Q: What does transition-state theory on rev-vdW-DF2//r²SCAN+rVV10 give for (ethylcyclopentadienyl)(pyrrolyl)ruthenium adsorbed on clean (111) surface of copper (at a gas pressure of 10 Pa, in a 0.88 nm² simulation cell) (remark: this method missed its lab check on desorption; a lower, reacted state exists; crowded by its periodic images)?
A: The log10 of the equilibrium site occupancy (fraction of sites) by the intact molecule at 250 °C, neglecting reactions is -2.2.

Task: estimate the transition-state theory on r²SCAN+rVV10 result for pyridine adsorbed on amorphous SiO2 surface with an OH density of 4.1 nm⁻² (at a gas pressure of 10 Pa, in a 1.45 nm² simulation cell) (remark: not checked against measurements; one patch of a glass that a learned potential made; the slab has a lower form).
Answer: log10 of the equilibrium site occupancy (fraction of sites) by the intact molecule at 250 °C, neglecting reactions -1.9

Task: estimate the transition-state theory on r²SCAN+rVV10 result for tetraisopropoxohafnium adsorbed on a full inhibitor layer of aniline (bound by aniline → C6H6N* + ½ H2; 2.0 per nm²) on clean (110) surface of tungsten (at a gas pressure of 10 Pa, in a 1.48 nm² simulation cell) (remark: not checked against measurements; with estimated vibrations).
Answer: log10 of the equilibrium site occupancy (fraction of sites) by the intact molecule at 250 °C, neglecting reactions 0.0

Task: estimate the transition-state theory on HSE06-D3(BJ)//r²SCAN+rVV10 result for (cyclopentadienyl)tris(dimethylamido)hafnium adsorbed on amorphous WO3 with 4.1 OH per nm² (a model of tungsten's native oxide) (1.46 nm² cell, gas at 10 Pa) (remark: not checked against measurements; one patch of a glass that a learned potential made).
Answer: log10 of the equilibrium site occupancy (fraction of sites) by the intact molecule at 250 °C, neglecting reactions -4.0

Q: What does transition-state theory on optB88-vdW//r²SCAN+rVV10 give for MoO2Cl2 adsorbed on a full inhibitor layer of benzotriazole (bound by benzotriazole → C6H5N3*; 2.0 per nm²), less one molecule per cell, on clean (110) surface of molybdenum (at a gas pressure of 10 Pa, in a 1.54 nm² simulation cell) (remark: not checked against measurements; with estimated vibrations)?
A: The log10 of the equilibrium site occupancy (fraction of sites) by the intact molecule at 400 °C, neglecting reactions is 0.0.

Q: What does transition-state theory on HSE06-D3(BJ)//r²SCAN+rVV10 give for H2 adsorbed on amorphous Ta2O5 with an OH density of 4.7 per nm², holding the product of O-H* + MoF6 → O-MoF5* + HF (at a gas pressure of 10 Pa, in a 1.27 nm² simulation cell) (remark: not checked against measurements; one patch of a glass that a learned potential made; the precursor's own reaction is doubtful; the slab has a lower form)?
A: The log10 of the equilibrium site occupancy (fraction of sites) by the intact molecule at 250 °C, neglecting reactions is -7.5.

Q: What does transition-state theory on rev-vdW-DF2//r²SCAN+rVV10 give for tetrakis(dimethylamido)hafnium adsorbed on a full inhibitor layer of hexanethiol (bound by HexSH + OH* → C6H13S* + H2O; 4.2 per nm²) on amorphous HfO2 surface with an OH density of 6.7 nm⁻² (at a gas pressure of 10 Pa, in a 1.19 nm² simulation cell) (remark: not checked against measurements; one patch of a glass that a learned potential made; with estimated vibrations)?
A: The log10 of the equilibrium site occupancy (fraction of sites) by the intact molecule at 250 °C, neglecting reactions is -10.0.

Q: What does transition-state theory on optB88-vdW//r²SCAN+rVV10 give for trichloro(cyclopentadienyl)hafnium adsorbed on a full inhibitor layer of (dimethylamino)trimethylsilane (bound by SiMe3(NMe2) → SiC5H14N* + ½ H2; 1.9 per nm²), less one molecule per cell, on clean (0001) surface of ruthenium (at a gas pressure of 10 Pa, in a 1.57 nm² simulation cell) (remark: not checked against measurements; with estimated vibrations)?
A: The log10 of the equilibrium site occupancy (fraction of sites) by the intact molecule at 250 °C, neglecting reactions is 0.0.

Task: estimate the transition-state theory on rev-vdW-DF2//r²SCAN+rVV10 result for tetrakis(tert-butoxo)hafnium adsorbed on clean TiSi2(001) with the C54 structure (at a gas pressure of 10 Pa, in a 1.57 nm² simulation cell) (remark: not checked against measurements; the slab has a lower form).
Answer: log10 of the equilibrium site occupancy (fraction of sites) by the intact molecule at 250 °C, neglecting reactions 0.0

Q: What does transition-state theory on optB88-vdW//r²SCAN+rVV10 give for tetrakis(dimethylamido)hafnium adsorbed on a full inhibitor layer of acetic acid (bound by AcOH + OH* → C2H3O2* + H2O; 5.6 per nm²) on Cu2O(100) with 5.6 bridging OH per 100 Å² (model for the native oxide on copper) (at a gas pressure of 10 Pa, in a 1.43 nm² simulation cell) (remark: not checked against measurements; with estimated vibrations)?
A: The log10 of the equilibrium site occupancy (fraction of sites) by the intact molecule at 250 °C, neglecting reactions is -14.2.

Q: What does transition-state theory on HSE06-D3(BJ)//r²SCAN+rVV10 give for (1-ethyl-1,4-cyclohexadiene)(ethylbenzene)ruthenium adsorbed on hydroxylated monoclinic ZrO2(-111), with 4.5 bridging OH per nm² (1.33 nm² cell, gas at 10 Pa) (remark: not checked against measurements)?
A: The log10 of the equilibrium site occupancy (fraction of sites) by the intact molecule at 250 °C, neglecting reactions is -2.2.

Task: estimate the transition-state theory on optB88-vdW//r²SCAN+rVV10 result for MoO2Cl2 adsorbed on a full inhibitor layer of dichlorodimethylsilane (bound by SiMe2Cl2 + H* → SiC2H6Cl* + HCl; 3.6 per nm²) on amorphous Al2O3 with 7.2 OH per nm² (1.11 nm² cell, gas at 10 Pa) (remark: not checked against measurements; one patch of a glass that a learned potential made; the slab has a lower form; with estimated vibrations).
Answer: log10 of the equilibrium site occupancy (fraction of sites) by the intact molecule at 400 °C, neglecting reactions -9.3

Task: estimate the transition-state theory on r²SCAN+rVV10 result for dicarbonyl(methylcyclopentadienyl)(nitrosyl)molybdenum adsorbed on β-Si3N4(0001) surface with OH and NH densities of 6.0 and 6.0 nm⁻², respectively (at a gas pressure of 10 Pa, in a 1.50 nm² simulation cell) (remark: not checked against measurements; the slab has a lower form).
Answer: log10 of the equilibrium site occupancy (fraction of sites) by the intact molecule at 250 °C, neglecting reactions -6.8

Task: estimate the transition-state theory on r²SCAN+rVV10 result for MoOCl4 adsorbed on clean (0001) surface of cobalt (at a gas pressure of 10 Pa, in a 0.84 nm² simulation cell) (remark: the adsorbed molecule has a nearly broken bond).
Answer: log10 of the equilibrium site occupancy (fraction of sites) by the intact molecule at 250 °C, neglecting reactions 0.0

Q: What does transition-state theory on optB88-vdW//r²SCAN+rVV10 give for bis(ethylbenzene)molybdenum adsorbed on a full inhibitor layer of acetic acid (bound by AcOH → C2H3O2* + ½ H2; 5.6 per nm²) on clean (100) surface of TiN (at a gas pressure of 10 Pa, in a 1.78 nm² simulation cell) (remark: not checked against measurements; with estimated vibrations)?
A: The log10 of the equilibrium site occupancy (fraction of sites) by the intact molecule at 250 °C, neglecting reactions is -8.3.

Q: What does transition-state theory on ωB97M-V//r²SCAN+rVV10 give for (cyclopentadienyl)trimethoxohafnium adsorbed on amorphous TiO2 surface with an OH density of 4.1 nm⁻² (at a gas pressure of 10 Pa, in a 1.46 nm² simulation cell) (remark: not checked against measurements; one patch of a glass that a learned potential made)?
A: The log10 of the equilibrium site occupancy (fraction of sites) by the intact molecule at 250 °C, neglecting reactions is 0.0.